Computed values

1. Ti3Ga in Pmmn, (100) face, 9.2 Å film: r2SCAN+rVV10+SOC WF 4.43 eV
2. Sr3LaRuZnO8 in Amm2: HSE06 hybrid DFT volume per atom 13.8 Å3/atom
3. In3GaAl4As8 in Pm, B substituting for Al (site 2 of 4), 12.5% B: HSE06 hybrid DFT calculated largest energy gap near the Fermi level 1.408 eV, calculated highest occupied to lowest unoccupied eigenvalue gap 1.408 eV
4. AuAg in P-3m1, (0001) face, 9.5 Å film: OFR2 (remark: doubtful: it includes the strain energy of another functional's geometry) surface formation energy 0.81 J m-2
5. ScHfPd6 in P4/mmm, gold atom occupying a palladium lattice site (next to 4 Hf and 8 Pd), 1 in 24: HISS (remark: doubtful: the average over energy may be far from the value at the Fermi level itself, and can even change the other way) density of electronic states g(E) within roughly 0.4 eV on either side of the Fermi level 0.131 states/eV per atom
6. trigonal lutetium trihydride, hafnium atom occupying a lutetium lattice site, 1 in 6: MACE-MPA-0 (machine-learned potential) energy of substitution 0.86 eV
7. Sc2Ni12P7 in P-6, tantalum atom occupying a scandium lattice site (15-fold site), 1 in 4: r2SCAN meta-GGA unit-cell edge length a 8.924 angstrom, unit-cell edge length c 3.547 angstrom, mean dopant-site bond length (CN = 15) 2.842 angstrom, relative variation of the volume per atom -0.661 %
8. Cr3Rh4 in I4/mmm: rMS-RPBEl density of electronic states g(E) within roughly 0.2 eV on either side of the Fermi level 0.932 states/eV per atom
9. Cs2KRhF6 in Fm-3m, barium atom occupying a potassium lattice site, 1 in 4: r2SCAN+D3(BJ)-ATM energy of substitution -1.09 eV
10. Hf3ZrSe7Te in P3m1: optB88-vdW density of electronic states g(E) within roughly 0.4 eV on either side of the Fermi level 0.185 states/eV per atom
11. Mn4IrPt3Sn4 in P-43m: optB88-vdW density of electronic states g(E) within roughly 0.4 eV on either side of the Fermi level 0.705 states/eV per atom, spin polarisation of the electronic states near the Fermi level -22.98 %, largest atomic spin magnetic moment 3.629 μB
12. BaSr4Zn in P4/mmm, (110) face, 8.5 Å film: r2SCAN meta-GGA (remark: doubtful) density of electronic states g(E) within roughly 0.2 eV on either side of the Fermi level 1.237 states/eV per atom
13. Mg4Sc3Ag in P4/mmm, hafnium atom occupying a scandium lattice site (14-fold site), 1 in 12: HSE06 hybrid DFT density of electronic states g(E) within roughly 0.4 eV on either side of the Fermi level 0.573 states/eV per atom
14. Ca2ZnO3 in Cmc21, (110) surface, 11.2 Å film: r2SCAN meta-GGA (remark: doubtful: the cells may differ in a second way, such as a distortion that only some of them made, so their differences needn't come from the stated change) electron affinity (EA) 1.32 eV
15. SnAl2O4 in Ama2, neutral copper interstitial, 42-atom cell, from the pure elements: SevenNet-l3i5 (machine-learned potential) formation enthalpy 1.99 eV
16. Cu2ZnSnS4 in I-42m, Zr substituting for Zn, 1 in 4: MS-B86bl (remark: doubtful: it includes the strain energy of another functional's geometry) energy of substitution -0.77 eV